Si0.5Ge0.5(100)-2×1 with 1 ML of Cl (one on every dimer atom), surface Ge atom (bonded to 2 Si and Ge, and to I of the adsorbate; 2.1 Å below the adsorbate-free surface's top heavy atom) beside reacted SiH2I2 (split into ClH2ISi (with Cl from the slab, with no bond to the surface) and I (on Ge)), surface coverage 0.82 nm⁻²
functional: r²SCAN+rVV10
remark: one random arrangement of the alloy; other products may be lower
shortest Ge–Si bond: 2.41 Å
Ge-Si bond length (max): 2.46 Å
length of the Ge–Ge bond: 2.44 Å
distance from surface Ge to the bonded I atom of the adsorbate: 2.52 Å